Simulation summary

formula  symmetry  case  theory  remark  result  experiment
Ga4TeSeS2  Pm  -  rSCAN  -  volume per atom 26.2 A^3/atom  -
(11-20)-oriented InScO3 surface  R3c  5.5 Å film  DFT-PBE  -  nearest-neighbor distance averaged over all atoms 2.043 angstrom; film thickness measured between the outermost atomic centers 4.585 angstrom; closest atom–atom distance 1.917 angstrom  -
(10-11)-oriented GeBi2Se2Te2 surface  R-3m  10.7 Å film  DFT-r2SCAN  -  valence band maximum below the vacuum level 4.61 eV  -
ordered CdSe0.8Te0.2  I-4m2  bismuth at the selenium position (BiSe) (site 2 of 2), 25% Bi  PBE0  doubtful  cell spin magnetic moment 0.249 μ_B; maximum spin magnetic moment on a single atom 0.118 μ_B  -
CuAu-ordered Ga0.5Al0.5As  -  neutral antisite arsenic on the gallium sublattice (AsGa), 64-atom cell, from the pure elements  DFT-r2SCAN  doubtful: it includes the strain energy of another functional's geometry  defect formation energy 2.51 eV  -
(100)-oriented Mo2Ga5 surface  P4/mbm  4.6 Å film  DFT (LDA)  -  DOS within ~0.2 eV of EF 0.472 states/eV per atom  -
(101)-oriented BaCu2As2 surface  I4/mmm  3.9 Å film  DFT-r2SCAN  doubtful  vacuum work function 4.53 eV  -
MoSSe  Pnma  two-dimensional crystal, 3 layers  r²SCAN+D3(BJ)  -  electron affinity (EA) 4.14 eV  -
Li2Sb2Se3S  Pm  -  PET-OMat-S (machine-learned potential)  -  formation energy -0.62 eV atom⁻¹  -
B3 ZnO  -  -  DFT-PBE  -  calculated bandgap energy 0.62 eV  band gap 3.27 eV (zinc blende)
rock-salt NaCl  Fm-3m  (001) surface, 5.6 Å film  DFT-PBEsol  -  electron affinity (EA) 1.74 eV  NaCl (Fm-3m): electron affinity 0.5 eV
HfTiTa2Si8  Cm  -  optB88-vdW  -  DOS within ~0.4 eV of EF 0.400 states/eV per atom  -
Cs2Pt3Se4  Fmmm  -  DFT-r2SCAN  -  formation energy -0.84 eV atom⁻¹  -
NbMoN2  P-3m1  indium at the molybdenum position (InMo), 1 in 8  DFT-PBE  -  DOS within ~0.4 eV of EF 0.379 states/eV per atom  -
TaNb3S4Se4  P3m1  vanadium at the niobium position (site 2 of 3), 1 in 9  PBE+D3(BJ)  doubtful  DOS within ~0.4 eV of EF 0.652 states/eV per atom; spin polarization near the Fermi level -2.82 %  -
Mg5ZnO6  C2/m  chlorine at the oxygen position (ClO) (next to 5 Mg and 1 Zn), 1 in 12  DFT-PBE  -  cell parameter a 16.13 angstrom; b lattice parameter 3.110 angstrom; c-axis lattice parameter 5.349 angstrom; mean dopant–neighbour distance over the 6 closest atoms 2.406 angstrom; volumetric strain based on volume per atom 9.407 %  -